LDA predicts that P substituting for Te (site 2 of 3) in Cd5ZnSe3Te3 (P3m1) (1 in 9) (remark: doubtful: it includes the strain energy of another functional's geometry) has a substitution energy of 1.19 eV.
r2SCAN predicts that a neutral P vacancy in RbMnP (P4/nmm) (24-atom cell) has a density of states within about 0.4 eV of the Fermi level of 0.639 states/eV per atom, a spin polarisation near the Fermi level of -12.90 %, a net spin moment of the cell of 19.61 μB and a largest spin moment on one atom of 2.963 μB.
SevenNet-l3i5 (machine-learned potential) gives a nanosheet of Ni5GeS2 (I4/mmm, no. 139) (1-layer slab) (remark: doubtful: it includes the strain energy of another functional's geometry) an energy of formation of -0.34 eV per atom.
HSE06 predicts that substitutional S on the N site in Ta4Al2CN (P-3m1, no. 164) (site fraction 1/4) has a density of states within about 0.4 eV of the Fermi level of 0.300 states/eV per atom.
AM05 predicts that a neutral Rh vacancy (4-fold site) in YRh6Si4 (P-6m2) (33-atom cell) has a density of states within about 0.4 eV of the Fermi level of 0.377 states/eV per atom.
r2SCAN predicts that substitutional Ga on the Pt site in CuAu-type NiPt (site fraction 1/16) (remark: doubtful) has a substitution energy of -0.87 eV.
OFR2 predicts that TaV2Ru (F-43m, no. 216) has a density of states within about 0.4 eV of the Fermi level of 0.781 states/eV per atom.
HSE06 predicts that a (110) slab of Ni4Zn (approx. thickness: 12 Å, orientation: {210} (parent cubic basis), substitution: Cu for outermost Ni) (remark: doubtful) has a work function of 4.03 eV.